{"formula": "antipolar orthorhombic Pbca Hf0.5Zr0.5O2 with cation fractions of 6.25% scandium and 6.25% phosphorus", "case": "zero stress, one Hf14Zr14Sc2P2O64 special quasirandom structure (SQS)", "xc": "GGA-PBEsol", "remark": "not checked against measurements", "short lattice constant of the pseudocubic cell [Å]": 5.029, "intermediate edge length of the pseudocubic cell [Å]": 5.077, "long-axis lattice parameter of the pseudocubic cell [Å]": 5.203}
{"formula": "monoclinic HfO2", "sg": "P21/c", "case": "C on O's site next to W on Hf's site, charge -1, spin 1/2, on the O site with 4 Hf at a mean 2.20 Å, about C1 symmetry, nucleus: O with 1 W at 2.14 Å and 3 Hf at 2.15 to 2.29 Å, 2.14 Å from the atom with the most spin", "xc": "r2SCAN on HSE06 geometries", "electric quadrupole interaction constant eQV_zz/h of O-17 [MHz]": -1.57, "integrated spin magnetization in the atom's Voronoi volume [electrons]": 0.030}
{"formula": "gaseous IrHCl3", "case": "name: trichlorohydridoiridium", "xc": "binary-encounter-Bethe (BEB) theory on G0W0 levels//ωB97X-D3(BJ)", "remark": "not checked against measurements", "total ionisation cross section σ_ion for 10 eV electrons [Å²]": 0.0301, "total ionisation cross section σ_ion for 12 eV electrons [Å²]": 0.556, "total ionisation cross section σ_ion for 15 eV electrons [Å²]": 2.53, "total ionisation cross section σ_ion for 20 eV electrons [Å²]": 6.70, "total ionisation cross section σ_ion for 30 eV electrons [Å²]": 12.0, "total ionisation cross section σ_ion for 50 eV electrons [Å²]": 16.0}
{"formula": "the gas-phase ligand exchange MoO2I2 + BCl3 → MoO2ClI + BCl2I", "xc": "transition-state theory with Eckart tunneling on CCSD(T)//ωB97X-D3(BJ)", "remark": "not checked against measurements; a lower saddle may exist; its basis overbinds saddles with such heavy atoms, so the barrier is probably too low", "log10 of the high-pressure-limit rate constant (cm³ molecule⁻¹ s⁻¹) at 100 °C": -23.3, "log10 of the high-pressure-limit rate constant (cm³ molecule⁻¹ s⁻¹) at 200 °C": -21.5, "log10 of the high-pressure-limit rate constant (cm³ molecule⁻¹ s⁻¹) at 300 °C": -20.3, "log10 of the high-pressure-limit rate constant (cm³ molecule⁻¹ s⁻¹) at 400 °C": -19.4}
{"formula": "Rh", "sg": "Fm-3m, No. 225", "case": "(111) cleavage with Te replacing Rh atoms at the fracture plane, tellurium sheet concentration 4.0/nm², equivalent to 1 in every 4 primitive planar cells, neutral supercell, split at an interlayer distance of 2.19 Å", "xc": "r2SCAN+rVV10 on r2SCAN geometries", "remark": "the same calculation in r2SCAN missed its lab check", "relaxed ΔW_sep per Te atom (bulk-to-surface E_seg, negative if embrittling) [eV]": -2.02, "relative change in relaxed work of separation with respect to the pure crystal [%]": -24.3}
{"formula": "HfZrO4", "sg": "Pc, No. 7", "case": "yttrium-carbon pair (Y_Zr–C_O), polar orthorhombic phase, Hf and Zr in alternate (001) planes, charge +2, spin 1/2, on the O site with 2 Hf and 2 Zr at a mean 2.19 Å, about C1 symmetry, nucleus: O with 1 Zr at 2.09 Å, 2 Hf at 2.11 to 2.29 Å and 1 Y at 2.35 Å, 2.77 Å from the atom with the most spin", "xc": "r2SCAN on HSE06 geometries", "remark": "in a test radical the isotropic part was over 25% off the all-electron value", "isotropic part of the ¹⁷O hyperfine tensor [MHz]": -16.1, "anisotropic part b of the ¹⁷O hyperfine interaction (A∥ = a_iso + 2b) [MHz]": -5.25}
{"formula": "amorphous ternary oxide containing indium and gallium in a mole ratio of 1 to 2", "case": "O atom (neighbours Ga at 1.86 Å (which has 4 O), Ga at 1.90 Å (5 O), In at 2.07 Å (5 O); 3.8 Å from the defect) at an O vacancy (charge 0; the missing O was bonded to 1 In and 2 Ga; nearest metals Ga at 1.7 Å, In at 1.8 Å, Ga at 2.4 Å, Ga at 3.4 Å and Ga at 3.4 Å)", "xc": "LAK on r2SCAN geometries", "remark": "such values missed their lab check; a learned potential made the glass; it may ionize in a larger cell", "NQCC C_Q for ¹⁷O [MHz]": 4.99, "asymmetry ηQ of the quadrupole coupling tensor": 0.14}
{"formula": "C2H4 at the clean hexagonal La2O3(0001) surface", "case": "molecularly adsorbed at 0.83 per nm²", "xc": "HSE06-D3//r2SCAN+rVV10", "adsorption energy, defined as E(adsorbate/surface) − E(surface) − E(free adsorbate) [eV]": -0.45}
{"formula": "substitutional Ca on the Mo site in freestanding 2H-MoS2 monolayer", "xc": "r2SCAN+rVV10", "remark": "such values missed their lab check", "(1-/2-) thermodynamic transition level above the valence band edge [eV]": 1.79, "(1-/2-) thermodynamic transition level below the conduction band edge [eV]": -0.02, "defect level ε(-1/-2) with respect to the vacuum level [eV]": -4.37}
{"formula": "monoclinic Ga2O3", "case": "sulfur-lithium pair (S_O–Li_Ga), charge -1, spin 1/2, on the Ga site with 4 O at a mean 1.84 Å and the O site with 3 Ga at a mean 1.91 Å, about Cs symmetry, nucleus: Ga with 4 O at 1.83 to 1.87 Å, 3.29 Å from the atom with the most spin, mean of 2 alike", "xc": "HSE", "remark": "this charge is never the stable one", "nuclear quadrupole coupling constant (NQCC) of gallium-69 [MHz]": 17.5, "asymmetry of the EFG tensor": 0.50, "integrated spin magnetization in the atom's Voronoi volume [electrons]": 0.002, "s-projected spin magnetization within the atom's PAW sphere [electrons]": -0.001, "Np↑ − Np↓ in the atom's PAW sphere [electrons]": -0.001}
{"formula": "V_Mo in the near-interface region of amorphous HfO2 on a MoS2 monolayer", "case": "3.1 Å into the monolayer MoS2 from interface 2, at a site bonded to 6 S, Fermi level at the VBM of monolayer MoS2, against bcc Mo", "xc": "r2SCAN+rVV10", "remark": "one site in one model; not converged with the cell's size; a broken-symmetry spin state; not checked against measurements", "ΔHf (q = +4) [eV]": 5.57, "ΔHf (q = +3) [eV]": 5.67, "ΔHf (q = +2) [eV]": 6.00}
{"formula": "bare Al(111)", "case": "band of the C-O stretch of CO bonded to Ru (the lower in wavenumber of 2 such; one mode per cell) at the reacting site after the step Ru(dmbd)(CO)3 → Ru(dmbd)(CO)2* + CO* (dmbd = 2,3-dimethylbutadiene), 1.1 nm² cell", "xc": "rev-vdW-DF2", "remark": "such values missed their lab check in r2SCAN+rVV10; the product may have lower forms", "vibrational frequency in the harmonic approximation [cm^-1]": 1903}